Yb₄Os₇Ge₆ (Im3̄m, #229), La incorporated on the Yb sublattice, 1 in 8 by r²SCAN → unit cell dimension a 8.308 Å, relative change in volume per atom 1.442 %
CdHg₂STe₂ (Imm2, #44), Sb incorporated on the Hg sublattice (next to 4 Te), 1 in 10 by GGA-PBEsol → ΔE_sub 1.59 eV
ZrIrIn₅ (P4/mmm, #123), neutral vacant In site (11-fold site), 28-atom cell, from the pure elements by GGA-PBEsol → energy of formation 0.84 eV
La₆MoO₁₂ (R3̄, #148), P incorporated on the O sublattice (next to 4 La), 1 in 24 by HSE → theoretical widest gap in the density of states around EF 1.661 eV, theoretical E_LUMO − E_HOMO 1.661 eV, net magnetic moment of the simulation cell (spin only) 1 μB
CaLa₂Zn (P4mm, #99), (110)-oriented surface, 12.9 Å film by GGA-PBEsol → surface formation energy 0.77 J/m2
Hf2SiAsTe2 (P-4m2), sheet, 1 layer by r²SCAN (remark: doubtful: it includes the strain energy of another functional's geometry) → E_form -0.82 eV/atom
SnGe7Se8 (Pm) by rVV10 → unit cell dimension a 8.993 Å, b 3.989 Å, cell parameter along the c axis 11.40 Å
Fe₂PtB₂ (P4/mbm, #127) by GGA-PBEsol → elastic modulus C13 216.7 GPa, elastic modulus C33 301.7 GPa, elastic modulus C44 147.7 GPa, maximum site-projected spin moment 1.893 μB, Poisson's ratio νH in the Hill approximation 0.335, polycrystalline longitudinal sound velocity 5.850 km s⁻¹
InGa₂AlSb₄ (P4̄m2, #115), neutral Al-on-Sb antisite (next to 2 Ga and 2 In), 32-atom cell, from the pure elements by MACE-MPA-0+D3(BJ) (machine-learned potential) → energy of formation 1.11 eV
Al₂PAs (P1, #1), neutral H interstitial, 32-atom cell by DFT-LDA (remark: doubtful) → net magnetic moment of the simulation cell (spin only) 0.136 μB, maximum site-projected spin moment 0.009 μB
MgZrTiO₅ (C2/m, #12) by LAK (remark: doubtful) → electron effective mass m* 3.68 m0
BaSiF₆ (Fm3̄m, #225), (110)-oriented surface, 9.0 Å film by rev-vdW-DF2 → EA 2.91 eV
In₇AlAs₈ (I4̄m2, #119), Sn incorporated on the In sublattice (site 2 of 2), 1 in 14 by PET-OMAD-S+D3(BJ) (machine-learned potential) → ΔE_sub 0.23 eV
SnGe₆STe₆ (Cm, #8), neutral vacant Te site (site 5 of 6), 42-atom cell by DFT-LDA → theoretical E_LUMO − E_HOMO 0.000 eV
MgSnSi2O6 (C2/c), (001) surface, 5.1 Å film by DFT-LDA (remark: doubtful: it includes the strain energy of another functional's geometry) → surface formation energy 0.80 J/m2
WSTe, In incorporated on the W sublattice (6-fold site) in a sheet, 1 in 12 by r²SCAN → net magnetic moment of the simulation cell (spin only) 1 μB, maximum site-projected spin moment 0.214 μB
Cd₃Zn₂Se₂Te₃ (R3m, #160) by HISS → theoretical Eg 1.52 eV
In2GeSiO7 (Cm), Pb substituting for In, 1 in 6 by r2SCAN+rVV10 → net magnetic moment of the simulation cell (spin only) 1 μB, maximum site-projected spin moment 0.195 μB
rocksalt InP, Ca incorporated on the In sublattice, 1 in 16 by r²SCAN → ΔE_sub -1.91 eV
scheelite HfGeO₄, H incorporated on the O sublattice, 1 in 16 by GGA-PBEsol → net magnetic moment of the simulation cell (spin only) 1 μB, maximum site-projected spin moment 0.162 μB
Ni₄CuIn (F4̄3m, #216) by r²SCAN (remark: not the ground state; doubtful) → unit cell dimension a 6.663 Å
Ti3Al (P63/mmc), (10-10) surface, 9.9 Å film by rVV10 → work function φ 3.67 eV
Zn₃S₂Te (P3m1, #156) by HSE → theoretical Eg 1.20 eV
VNi₆In (P4/mmm, #123), neutral N interstitial, 32-atom cell, from the pure elements by r2SCAN+rVV10 → energy of formation 0.26 eV